DFT results

Q: What does PET-OMat-S (machine-learned potential) give for the TaRh$_{3}$ (0001) surface (P6$_{3}$/mmc) (thickness t = 19.9 Å)?
A: The specific surface energy is 2.17 J/m^2.

Task: estimate the hybrid DFT (HSE06) result for the (110) surface of Mg3Sc4Ru (P4/mmm) (9.1 Å film) (remark: doubtful: it includes the strain energy of another functional's geometry).
Answer: specific surface energy 1.34 J/m^2

Task: estimate the r2SCAN+D3(BJ) result for the Ca$_{3}$YZr$_{2}$N$_{6}$ (0 1 0) surface (C2/m) (thickness t = 5.0 Å).
Answer: specific surface energy 2.71 J/m^2

Task: estimate the WC result for the rocksalt YSe (0 0 1) surface (thickness t = 5.7 Å) (remark: doubtful: it includes the strain energy of another functional's geometry).
Answer: specific surface energy 0.49 J/m^2

Q: What does MACE-MPA-0 (machine-learned potential) give for the WMoCr (1 0 0) surface (P4/nmm) (thickness t = 4.6 Å)?
A: The specific surface energy is 3.25 J/m^2.

Q: What does SCAN give for the Pb$_{3}$Sn$_{2}$S$_{3}$Se$_{2}$ (1 1 0) surface (I4mm) (thickness t = 11.8 Å) (remark: doubtful: it includes the strain energy of another functional's geometry)?
A: The specific surface energy is 0.14 J/m^2.

Q: What does MACE-MPA-0 (machine-learned potential) give for the Ba$_{3}$Ni$_{2}$O$_{6}$ (1 0 1) surface (I4/mmm) (thickness t = 3.8 Å)?
A: The specific surface energy is 0.63 J/m^2.

Task: estimate the DFT (r2SCAN) result for the SrGaN (1 0 0) surface (P4/nmm) (thickness t = 13.2 Å).
Answer: specific surface energy 0.97 J/m^2

Task: estimate the DFT-LDA result for the YIr$_{2}$O$_{6}$ (11$\bar{2}$0) surface (P$\bar{3}$1m) (thickness t = 7.8 Å) (remark: not the ground state; doubtful: it includes the strain energy of another functional's geometry).
Answer: specific surface energy 1.77 J/m^2

Q: What does DFT (PBEsol) give for the CdS (1 1 0) surface (P4$_{2}$/mnm) (thickness t = 17.5 Å)?
A: The specific surface energy is 1.15 J/m^2.

Task: estimate the BEEF-vdW result for the BaCaZnIn (1 1 0) surface (F$\bar{4}$3m) (thickness t = 5.5 Å) (remark: doubtful: it includes the strain energy of another functional's geometry).
Answer: specific surface energy 0.45 J/m^2

Task: estimate the DFT (r2SCAN) result for the CsYHgSe$_{3}$ (1 1 0) surface (Cmcm) (thickness t = 12.2 Å).
Answer: specific surface energy 0.34 J/m^2

Q: What does DFT (r2SCAN) give for the CsSrBiBr$_{6}$ (11$\bar{2}$0) surface (P312) (thickness t = 3.8 Å)?
A: The specific surface energy is 0.19 J/m^2.

Q: What does r2SCAN+D3(BJ)-ATM give for the MgVN$_{2}$ (10$\bar{1}$0) surface (R$\bar{3}$m) (thickness t = 5.8 Å) (remark: doubtful: it includes the strain energy of another functional's geometry)?
A: The specific surface energy is 2.72 J/m^2.

Q: What does rev-vdW-DF2 give for the Y$_{4}$AuAl$_{3}$ (1 1 0) surface (P4/mmm) (thickness t = 12.6 Å) (remark: doubtful: it includes the strain energy of another functional's geometry)?
A: The specific surface energy is 1.23 J/m^2.

Task: estimate the SevenNet-l3i5 (machine-learned potential) result for the Sc$_{2}$Te$_{3}$ (0 1 0) surface (P2$_{1}$/m) (thickness t = 6.1 Å).
Answer: specific surface energy 0.57 J/m^2

Task: estimate the DFT-LDA result for the (11-20) surface of Ge3Si6C (R3m) (7.5 Å film) (remark: doubtful: it includes the strain energy of another functional's geometry).
Answer: specific surface energy 1.10 J/m^2

Task: estimate the DFT-LDA result for the (001) surface of AuAgIn (P4/nmm) (8.7 Å film) (remark: doubtful: it includes the strain energy of another functional's geometry).
Answer: specific surface energy 1.34 J/m^2

Q: What does r2SCAN+SOC give for the CaY$_{4}$Pt$_{5}$ (1 0 1) surface (P4/mmm) (thickness t = 13.5 Å) (remark: doubtful: it includes the strain energy of another functional's geometry)?
A: The specific surface energy is 1.58 J/m^2.

Task: estimate the MACE-MPA-0 (machine-learned potential) result for the Pd$_{2}$AuIn$_{2}$ (1 0 0) surface (P4/mbm) (thickness t = 7.4 Å).
Answer: specific surface energy 0.96 J/m^2

Q: What does hybrid DFT (HSE06) give for the (110) surface of La3Cu2Zn (P4/mmm) (5.1 Å film) (remark: doubtful: it includes the strain energy of another functional's geometry)?
A: The specific surface energy is 0.82 J/m^2.

Task: estimate the DFT (PBEsol) result for the RbNa$_{2}$H$_{3}$ (0 1 0) surface (Immm) (thickness t = 9.5 Å).
Answer: specific surface energy 0.22 J/m^2

Q: What does DFT (PBEsol) give for the PdNi$_{3}$ (11$\bar{2}$0) surface (R$\bar{3}$m) (thickness t = 6.4 Å)?
A: The specific surface energy is 2.23 J/m^2.

Task: estimate the GAM result for the Y$_{3}$Te$_{2}$Se (1 0 0) surface (I4/mmm) (thickness t = 8.4 Å) (remark: doubtful: it includes the strain energy of another functional's geometry).
Answer: specific surface energy 0.61 J/m^2